formula, symmetry, functional, ΔH_mix relative to FeSi (P213) and FeGe (P213) [meV per atom]
Fe2SiGe, P21, MACE-MPA-0 (machine-learned potential), 20.88